DFT results

We ran r²SCAN molecular dynamics on the recoil ejection of Si(OH)2 from the surface of α-quartz SiO2(0001) with 9.7 geminal silanols per nm² (17.04 eV center-of-mass recoil of Si(OH)2 along the outward normal, with its Si atom 1.00 Å below the highest atom and 2 Si-O bonds to the substrate, cell area 1.44 nm², T = 0 K, one trajectory) (remark: may be off, as the trajectory didn't conserve energy well) and found that its greatest force pulling the Si(OH)2 back is 9.38 eV/Å, its rise of the Si(OH)2 at the greatest force is 1.07 Å, its angle of its flight from the normal (as the SiO(OH)2 comes clear) is 40 degrees, its kinetic energy of its lateral motion (as the SiO(OH)2 comes clear) is 0.24 eV, its kinetic energy of its rotation and vibration (as the SiO(OH)2 comes clear) is 1.01 eV and its kinetic energy of the slab (as the SiO(OH)2 comes clear) is 3.74 eV.

We ran r²SCAN on a scandium–hydrogen defect pair (Sc_Zr–H_i) in monoclinic ZrO2 (space group P21/c, No. 14) (charge 0, C1 symmetry, local vibrational mode: the 2nd highest of 3, a bend or wag of H across its bond to O) and found that its share of the mode's kinetic energy (on the defect's H) is 0.88 and its share of the mode's kinetic energy (on an O 0.98 Å from the defect's H) is 0.05.

When thermal TiSi2 ALD (first pulse: TiBr4, second pulse: SiH3Cl, substrate: Si-terminated TiSi2(111), Strukturbericht C54) (doses: 10 Pa for 2 s then 100 Pa for 10 s, with 5 s purges) is calculated with a mean-field microkinetic model on rev-vdW-DF2 (worse than guessing on published processes) (remark: this model missed its lab check; depends on steps whose barriers are unknown; some by-products' volatility is assumed; saturation is unsure, as dense layers rebuild the surface; no growth of TiSi2; that may be false, as this functional puts deposition too far uphill), the net Si growth per cycle (100 °C) is 0.00 atoms/nm², the net Ti growth per cycle (100 °C) is 0.00 atoms/nm², the net Si growth per cycle (200 °C) is 0.00 atoms/nm² and the net Ti growth per cycle (200 °C) is 0.00 atoms/nm².

We ran scalar-relativistic MP2 on the Ne–Pd pair (neutral atoms, isolated) (lowest electronic state found, head-on collision, vs. center-of-mass energy) (remark: not checked against measurements) and found that its distance of closest approach (at 1 eV) is 1.923 Å, its distance of closest approach (at 3 eV) is 1.674 Å, its distance of closest approach (at 10 eV) is 1.423 Å, its distance of closest approach (at 30 eV) is 1.192 Å, its distance of closest approach (at 100 eV) is 0.930 Å and its distance of closest approach (at 300 eV) is 0.696 Å.

We ran DD-PBE0 on N on O's site in amorphous InGaZnO4 (at an O site originally bonded to Ga at 1.82 Å, In at 2.10 Å, In at 2.11 Å) (remark: a learned potential made the glass; not checked against measurements, and a related check on crystals missed; a single hole may be bound too weakly; one site in one model) and found that its effective correlation energy U is 1.23 eV.

We ran r²SCAN on interstitial hydrogen near the interface between amorphous Al2O3 and the underlying amorphous SiO2 (3.6 Å from interface 2 in a-SiO2, bonded to 1 O for q = +1 and to 1 Si for q = -1) (remark: one site in one model; a lower state of another sort isn't counted; the same calculation in HSE06 missed its lab check) and found that its effective correlation energy U (charge 0) is -1.66 eV.

We ran B2GP-PLYP-D3(BJ)//ωB97X-D3(BJ) on gaseous GeBr⁻ (triplet, anion of: bromogermylidyne radical) (remark: the singlet is spin-contaminated, so the true gap is probably about twice this) and found that its electronic energy of the singlet relative to the triplet is 0.25 eV.

When Cd_W at the unstable stacking fault along the 1/2[11-1] slip path on (112) in W (space group Im-3m, No. 229) is calculated with RPBE on r²SCAN geometries (remark: not checked against measurements; the reference site may not be converged), the segregation energy (on the site nearest the fault plane, negative if bound) is -0.952 eV.

When interstitial Ru in monoclinic HfO2 (space group P21/c) (charge -1, spin 1/2, about C1 symmetry, nucleus: Ru with 4 O at 2.04 to 2.28 Å and 5 Hf at 2.59 to 2.76 Å, part of the defect and with the most spin) is calculated with r²SCAN on HSE06 geometries (remark: this charge is never the stable one), the net spin on the atom (in its Voronoi cell) is 0.832 electrons.

When the jump of one solute Ir atom into a neighboring Ru vacancy in Ru (space group P63/mmc) (2.7 Å jump with fractional vector 1, 1, 0) is calculated with r²SCAN (remark: not checked against measurements), the energy barrier is 2.57 eV.

When interstitial H in B4C (space group Cm) is calculated with HSE (remark: a lower state may be missing), the highest stable charge is 1 e and the lowest stable charge is -1 e.

When a 5-atom molybdenum nucleus on the clean distorted cubic TaN(100) surface (most stable configuration found, no reaction with the surface) is calculated with r²SCAN+rVV10 (remark: this method missed its lab check; rests on an intact structure that is metastable against reacting with the surface; the slab's magnetism may be an artefact; a soft, vacancy-free slab, unlike the real crystal), the binding energy per atom against isolated adatoms (positive if bound) is 1.43 eV, the energy per atom relative to the bulk metal is 1.73 eV, the binding energy per atom against free atoms (positive if bound) is 4.26 eV and the energy to split into adsorbed clusters of 3 and 2 atoms is 2.58 eV.

We ran PBE0-D3(BJ)//ωB97X-D3(BJ) on dissociative electron attachment to gas-phase BF(OH2) giving B(OH2)⁻ (a weakly bound complex of fragments) + F (remark: not checked against measurements; the neutral has a lower form) and found that its thermochemical threshold energy at 0 K is 1.90 eV.

When the Au_n cluster (n = 5) adsorbed on a 1T-phase HfS2 monolayer (most stable configuration found, no reaction with the surface) is calculated with r²SCAN+rVV10 (remark: this method missed its lab check; rests on an intact structure that is metastable against reacting with the surface), the binding energy per atom against isolated adatoms (positive if bound) is 1.21 eV and the energy to detach one atom as an isolated adatom is 1.71 eV.

When Si on C's site next to interstitial H in C (space group Fd-3m) (in its lowest form at each charge) is calculated with DD-r²SCAN, the relaxation volume (charge +1, Fermi level at the valence band top) is 12.9 Å³, the relaxation volume (charge +1, Fermi level at the conduction band bottom) is 13.8 Å³, the slope of the formation energy with tensile biaxial strain in the (001) plane (charge +1, Fermi level at the valence band top, minimum over orientations) is -677 meV/%, the slope of the formation energy with tensile biaxial strain in the (001) plane (charge +1, Fermi level at the valence band top, maximum over orientations) is -673 meV/%, the slope of the formation energy with tensile strain under uniaxial stress along [110] (charge +1, Fermi level at the valence band top, minimum over orientations) is -404 meV/% and the slope of the formation energy with tensile strain under uniaxial stress along [110] (charge +1, Fermi level at the valence band top, maximum over orientations) is -263 meV/%.

When a 2-atom Ru cluster on Si(111), with one CH3 on each top Si atom (lowest heaped or upright form) is calculated with r²SCAN+rVV10 (remark: may include a change of the surface itself), the shortest Ru-Ru distance within the cluster is 2.24 Å, the shortest distance to a surface H atom is 2.25 Å, the net Bader charge on the cluster is 0.01 e, the net Hirshfeld spin moment on the cluster is 5.9 μB and the adhesion energy against the free cluster frozen in this shape (positive if bound) is 0.54 eV.

We ran transition-state theory with Eckart tunneling on ωB97M-V//ωB97X-D3(BJ) on the bimolecular gas-phase abstraction step H + Si(OCH3)4 → Si(OCH2)(OCH3)3 + H2 and found that its log10 of the reaction probability per collision (100 °C, high-pressure limit) is -5.7, its log10 of the reaction probability per collision (200 °C, high-pressure limit) is -4.9, its log10 of the reaction probability per collision (300 °C, high-pressure limit) is -4.4 and its log10 of the reaction probability per collision (400 °C, high-pressure limit) is -4.0.

We ran HISS on a substitutional fluorine impurity (F_O) in an amorphous oxide of In and Ga in the atomic ratio 3:1 (original O-site coordination: 1 Ga + 3 In at 1.93, 2.14, 2.16 and 2.27 Å, respectively) (remark: a learned potential made the glass; not checked against measurements; one site in one model) and found that its transition level below conduction band (+1/-1) is -0.87 eV.

When (cyclopentadienyl)tris(dimethylamido)hafnium adsorbed on a full inhibitor layer of methanesulfonic acid (bound by MeSO3H → CH3SO3* + ½ H2; 5.4 per nm²), less one molecule per cell, on clean Cu(111) (A = 1.48 nm² per cell) is calculated with rev-vdW-DF2//r²SCAN+rVV10 (remark: not checked against measurements; the reference layer relaxed to a lower form), the molecular adsorption energy (negative if bound) is -0.72 eV.

When fcc Al Σ9 (221)[1-10] symmetrical tilt grain boundary with Bi impurity (on an Al site at a distance of 0.6 Å from the grain boundary plane, 1 solute atom per 0.96 nm² of boundary) is calculated with r²SCAN (remark: this method missed its lab check), the segregation energy from a substitutional site in bulk Al (negative if bound) is -0.75 eV.

We ran r²SCAN on a carbon–carbon defect pair (C_i–C_i) in 4H-SiC (space group P63mc, No. 186) (4H polytype, charge 0, Cs symmetry, local vibrational mode: the highest of 7, shared by the defect's C and C) and found that its share of the mode's kinetic energy (on one of the defect's two C) is 0.62, its share of the mode's kinetic energy (on the other of the defect's two C) is 0.27, its share of the mode's kinetic energy (on a C 1.42 Å from the defect's C) is 0.10 and its angle of the motion from the c axis (for one of the defect's two C) is 36 degrees.

When gaseous Sn(OH)(Me-amd) (name: (N,N'-dimethylacetamidinato)(hydroxo)tin) is calculated with B2GP-PLYP-D3(BJ)//ωB97X-D3(BJ) (remark: not checked against measurements), the vertical ionization energy is 8.00 eV, the adiabatic ionization energy is 7.49 eV, the adiabatic electron affinity (the anion is rearranged) is 0.18 eV and the anion vertical detachment energy (the anion is rearranged) is 1.23 eV.

When an O atom (bonded to 1 In and 2 Ga; 2.48 Å from the defect) at an O vacancy holding two H (charge 0; as two H on metals; the missing O was bonded to 3 Ga; nearest metals Ga at 2.0 Å, Ga at 2.0 Å, Ga at 2.5 Å, Ga at 3.2 Å and Ga at 3.6 Å) in indium gallium oxide (amorphous, 1 In per 5 Ga) is calculated with LAK on r²SCAN geometries (remark: such values missed their lab check; a learned potential made the glass), the quadrupole coupling C_Q of ¹⁷O is 3.70 MHz.

When the gas-phase dissociative electron attachment e⁻ + GaF3(NCMe) → GaF2(NCMe) + F⁻ (NCMe: acetonitrile) is calculated with r²SCAN-D4//ωB97X-D3(BJ) (remark: not checked against measurements), the thermochemical threshold energy at 0 K is 2.26 eV.

When the surface reaction Si2H6_ads + I_ads → SiH3SiH2_ads + HI_ads on Si-terminated tetragonal MoSi2(112) is calculated with rev-vdW-DF2 (remark: this method missed its lab check), the activation barrier from the separately adsorbed reactants is 1.07 eV.

We ran ωB97M-V/SMD//B3LYP-D4 on the oxidative attack of aqueous H2O2, together with NH3, on the Ge–Si bond of the SiGe model cluster GeH2(SiH3)-SiH3 (3 more explicit waters, c(etchant) = 1 mol/L, etchant preassembled, oxidation in multiple steps) (remark: this method missed its lab check) and found that its Gibbs energy of the reactant complex relative to the separated reactants (25 °C) is 29.1 kJ/mol, its Gibbs energy of the first transition state relative to the separated reactants (Si-O forms, 25 °C) is 57.7 kJ/mol, its Gibbs energy of the first intermediate relative to the separated reactants (with the bond whole, 25 °C) is 49.5 kJ/mol, its Gibbs energy of the second transition state relative to the separated reactants (Ge-Si breaks, 25 °C) is 77.2 kJ/mol, its Gibbs energy of the second intermediate relative to the separated reactants (with the bond broken and nothing in its place, 25 °C) is 52.1 kJ/mol and its Gibbs energy of the product complex relative to the separated reactants (25 °C) is -388.3 kJ/mol.

We ran ωB97M-V//ωB97X-D3(BJ) on the gas-phase dissociation IrCp(CO)(PF3)⁻ → IrCp(CO)⁻ + PF3 (remark: not checked against measurements) and found that its dissociation energy at 0 K is 1.71 eV.

We ran GGA-PBEsol on polar orthorhombic (Pca21) Hf0.5Zr0.5O2 with Ge on 6.25% of the cation sites ((111) film at -2% biaxial strain, one quasi-random Hf15Zr15Ge2O64 cell) (remark: not checked against measurements) and found that its mean static permittivity (at fixed strain) is 25.3, its static permittivity normal to the film (at fixed strain) is 28.4, its mean optical permittivity is 5.29, its static permittivity along the long axis a (at fixed strain) is 20.1, its static permittivity along b (at fixed strain) is 26.7 and its static permittivity along the polar axis c (at fixed strain) is 29.1.

When Ga-substituted wurtzite Al0.67Sc0.33N (25% cation-site substitution) (cell and ions relaxed to zero stress, single Al20Sc16Ga12N48 SQS cell) is calculated with r²SCAN+rVV10, the mean Born effective charge of Al (perpendicular to c) is 2.65 e, the mean Born effective charge of Al (along c) is 2.72 e, the mean Born effective charge of Ga (perpendicular to c) is 2.67 e, the mean Born effective charge of Ga (along c) is 2.85 e, the mean Born effective charge of Sc (perpendicular to c) is 3.02 e and the mean Born effective charge of Sc (along c) is 3.26 e.

When slip by 1/2[110] on the (001) plane in AlN (space group F-43m, No. 216) (interplanar spacing 1.09 Å at the slip plane) is calculated with r²SCAN, the slip vector length is 3.090 Å.

We ran transition-state theory on optB88-vdW//r²SCAN+rVV10 on RuO4 adsorbed on a full inhibitor layer of butanethiol (bound by BuSH → C4H9S* + ½ H2; 5.6 per nm²) on bare TiN(100) (1.78 nm² cell) (remark: not checked against measurements; the reference layer relaxed to a lower form; with estimated vibrations) and found that its Arrhenius activation energy of molecular desorption (250 °C) is 0.50 eV, its log10 of the rate constant of molecular desorption in s⁻¹ (150 °C) is 9.4, its log10 of the rate constant of molecular desorption in s⁻¹ (250 °C) is 10.6 and its log10 of the rate constant of molecular desorption in s⁻¹ (350 °C) is 11.3.

When the decomposition of surface-bound SiHOH to surface-bound SiOH and hydrogen adatom on Mo(110) is calculated with RPBE//rev-vdW-DF2, the activation barrier from the adsorbed reactant is 0.03 eV.